Simulation summary

With HISS+SOC, we obtain for Cd₂CaCs₂S₄ (C2/m, #12) ([100] axis strained uniaxially by -2.4%) a calculated band gap of 3.45 eV. Calculations on GaPdTiLi (F4̄3m, #216) with DFT-LDA (remark: without LO-TO splitting) yield an ω_max(Γ) of 433 cm^-1. With r²SCAN, we obtain for CNGS (Ca₃Ga₃Si₂NbO₁₄) a heat of formation of -2.87 eV/atom. With vdW-DF3-opt1, we obtain for SnGeSe₃ (R3̄, #148) a volume per atom of 24.9 Å³ per atom. Calculations on Ag2SiTeO6 (R3) with vdW-DF3-opt1 yield a calculated band gap of 0.36 eV. With optB88-vdW, we obtain for TiSn2S3Se3 (P3m1) (remark: doubtful: the gap is so narrow that the bands may be inverted) an electron effective mass of 0.54 mₑ. With SCAN, we obtain for Ca3Mg2Al (P4/mmm) an electronic DOS in a window of about ±0.2 eV centered on the Fermi energy of 0.637 states/eV per atom. With MS-B86bl, we obtain for GaCaN (P4/nmm, #129) a heat of formation of -0.64 eV/atom. Calculations on Ge₂HfO₄ (P4₂/mbc, #135) with r²SCAN (remark: without LO-TO splitting) yield an ω_max(Γ) of 694 cm^-1. Calculations on GaB₂As₃ (P3m1, #156) with r²SCAN (remark: doubtful) yield a c-axis lattice thermal conductivity at 300 K of 37.87 W/(m K). With MACE-MPA-0 (machine-learned potential), we obtain for GaTiB (P6̄m2, #187) ((0001) in-plane biaxial strain of -1%) a lowest optical-branch frequency at the BZ center (negative for an imaginary mode) of 119.4 cm^-1. Calculations on CuAuScMg (F4̄3m, #216) (at the lattice parameters of MgScIrCu) with HSE yield a calculated band gap of 0.00 eV. With GGA-PBEsol, we obtain for NbPbO₃ (Pm3̄m, #221) a volume per atom of 13.2 Å³ per atom. With GGA-PBEsol, we obtain for CoFe2Cu2 (P2/m) a volume per atom of 11.1 Å³ per atom. Calculations on Co2NiIn3 (P4/mmm) with AM05 yield a net magnetization of 0.19 μ_B/atom. Calculations on In3Ga2P5 (R3m) with r²SCAN yield a volume per atom of 23.5 Å³ per atom.